DFT results

When La3Ga5NbO14 in C2 is calculated with r2SCAN meta-GGA, the c-axis hole mass m_h,c is 6.9 m_e.